AlAs, Hf substitutional on Al (Hf_Al), net charge +1 e by r2SCAN meta-GGA -> off-center displacement of Hf 0.01 Å
TiN(001)/a-Al2O3/TiN(001) MIM structure with 5.2 added oxygen atoms per nm², N vacancy (in the electrode's outer plane; nearest its centre are O at 0.1 Å, Ti at 2.1 Å and Ti at 2.2 Å) in a stack by PBEsol on r²SCAN geometries (remark: atoms' shifts narrowly missed their lab check; one small model of the interface; the stack has a lower, rebuilt form; includes a wider rearrangement of the stack; atoms move off their sites) -> initial-state O 1s BE shift due to the defect for the atom with the lower of 2 distinct values 3.0 Å from its center 0.20 eV, defect-induced initial-state O 1s binding-energy shift for one atom 3.0 Å from the defect center (higher-valued of 2 site types at that distance) 1.90 eV
Cu solute at the bcc Mo Σ13 (431)[-111] STGB, substitutional at Mo site, 3.95 solute atoms/nm² by r2SCAN meta-GGA -> smallest distance between an copper atom and any molybdenum atom 2.42 Å, shortest copper-copper distance 2.73 Å, Cu solute Bader net charge -0.55 e, grain boundary expansion relative to the clean boundary, measured along the boundary normal -0.18 Å
elementary step AlHF* + * → AlF* + H* on Ir(111) by RPBE//rev-vdW-DF2 (remark: this method puts whole depositions too far uphill; a bond is so stretched that an adsorbate may be little more than its pieces) -> reaction energy relative to isolated adsorbed species, without coadsorbate interactions 0.09 eV
Ga2O3 (#12), β-Ga₂O₃ prototype, setting b < c < a, β = 104°, tensile axis ∥ [001], other σij = 0 by r2SCAN meta-GGA -> dilatation at 1% applied strain in tension 0.3 %, dilatation at 2.5% applied strain in tension 0.8 %, dilatation at 5% applied strain in tension 1.3 %, dilatation at 6.2% applied strain in tension 1.4 %, dilatation at 7.5% applied strain in tension 1.1 %, dilatation at 7.8% applied strain in tension 0.8 %
gaseous (diisopropylamino)silane (SiH3(NiPr2)), C atom (bonded to H, N and 2 C; one of 2 alike), free gas-phase molecule by PBEsol ΔSCF on r²SCAN+rVV10 geometries -> binding energy Eb of the carbon 1s level with respect to the vacuum level on a scale anchored to one measured peak 291.39 eV, XPS chemical shift of C 1s vs. C bonded to 4 H in CH4(g) 0.55 eV
gaseous MoOF4⁻, doublet, anion of: tetrafluorooxomolybdenum by ωB97X-D3(BJ) -> q_Hirshfeld(Mo) 0.81 e, q_Hirshfeld(O) -0.39 e, Hirshfeld charge per F atom -0.36 e, Hirshfeld ρs(Mo) 0.85, Hirshfeld ρs(O) -0.04, integrated spin density on each F atom (Hirshfeld partitioning) 0.05
N-doped Pca2₁ HfO2 with N substituting on 3.12% of the anion sublattice and compensating O vacancies on 1.56% of O sites, (001) film, ε_biaxial = +2%, Hf32O61N2 per cell, monodomain, long axis ∥ x_1, P (vs. fluorite) along +x_3 by r²SCAN+rVV10 -> clamped-ion piezoelectric coefficient e33 0.55 C m⁻², e33 (internal-strain contribution) -2.25 C m⁻², clamped-ion C33 436 GPa
amorphous In-Zn-O with In:Zn = 1:1, O atom (of a hydroxyl; neighbours Zn at 2.02 Å (which has 4 O), In at 2.21 Å (6 O), Zn at 2.27 Å (5 O); H at 0.990 Å; 0.99 Å from the defect) at interstitial H (charge +1; as a hydroxyl; nearest metals Zn at 2.4 Å, In at 2.5 Å, Zn at 2.6 Å, In at 2.6 Å and In at 2.7 Å), broadening = 1 eV, energy calibrated to expt. ZnO peak by r²SCAN with a full core hole (remark: not checked against measurements; a learned potential made the glass) -> maximum cross-section σ_max of the 1st of 2 O K-edge absorption peaks 1.16 Mb, O K-edge XAS peak cross-section (peak 2 of 2) 1.05 Mb
Ge substituting for one Ni atom at a depth of 1.7 Å in Ni/Si-terminated NiSi(111), axes chosen so that b < a < c by rev-vdW-DF2 (remark: metastable, as the impurity lies over 1 eV lower away from the site) -> vertical offset of Ge above the highest atoms of the clean substrate -1.26 Å, off-center displacement of Ge 0.48 Å, shortest Ge–Si distance 2.48 Å, shortest Ge–Ni distance 2.53 Å, QTAIM charge of Ge -0.13 e, largest atomic displacement in the host lattice 0.58 Å
free-standing wurtzite (P6_3mc) AlN(0001) slab with 6 cation layers, 2×2 supercell, 3 F⁻ adsorbed on the positive surface and as many H⁺ on the negative surface per 33 Å² cell by r²SCAN+rVV10 (remark: not checked against measurements) -> average bond length in cation layer 1 from the positive polar surface 1.855 Å, average bond length in cation layer 2 from the positive polar surface 1.892 Å, average bond length in cation layer 3 from the positive polar surface 1.890 Å, average bond length in cation layer 4 from the positive polar surface 1.890 Å, average bond length in cation layer 5 from the positive polar surface 1.890 Å, average bond length in cation layer 6 from the positive polar surface 1.876 Å
amorphous TiO2 with 4.1 OH groups per square nanometer and the Mo(CO)5 adsorbate left when Mo(CO)6 reacts and CO leaves, H2 adsorbed, slab cell with a surface area of 1.46 nm² by transition-state theory on HSE06-D3(BJ)//r²SCAN+rVV10 (remark: not checked against measurements; one patch of a glass that a learned potential made) -> base-10 logarithm of the rate constant for desorption of the intact molecule in s⁻¹ at 150 °C 12.4, base-10 logarithm of the rate constant for desorption of the intact molecule in s⁻¹ at 250 °C 12.4, base-10 logarithm of the rate constant for desorption of the intact molecule in s⁻¹ at 350 °C 12.4, base-10 logarithm of the rate constant for desorption of the intact molecule in s⁻¹ at 450 °C 12.4
reaction Ru(acac)3(g) + 24 N2O(g) → Ru(s) + 15 CO2(g) + 21/2 H2(g) + 24 N2(g), acac: acetylacetonate by ωB97M(2) with measured sublimation enthalpies (remark: the same calculation in ωB97M-V missed its lab check) -> ΔH_rxn(298 K) -70.28 eV
reaction Ni(iPr-amd)* → Ni(CH3CH(CH3)NC(CH3)NC(CH3)CH3)* + H* on Al/Ni-terminated NiAl(110), iPr-amd: N,N'-diisopropylacetamidinate by harmonic transition-state theory on RPBE//rev-vdW-DF2 -> log10 of the rate constant of the forward reaction in s⁻¹ at 200 °C 1.4, log10 of the rate constant of the forward reaction in s⁻¹ at 300 °C 3.5, log10 of the rate constant of the forward reaction in s⁻¹ at 400 °C 5.0, lg(k_rev/s⁻¹) at 300 °C, site-normalised, unit coverages 12.6
alpha-quartz O2Si (#154), Ca substitutional on Si (Ca_Si) by HSE06 hybrid DFT (remark: this charge state isn't settled) -> Ca–O nearest-neighbour bond length for charge -2 2.12 Å, Ca displacement from the ideal lattice site, charge state -2 0.29 Å
the reaction SiCH3* → CH3* + Si* on Si-terminated IrSi(011) (axes b < a < c) by RPBE//rev-vdW-DF2 (remark: not checked against measurements) -> reaction energy relative to isolated adsorbed species, without coadsorbate interactions -0.01 eV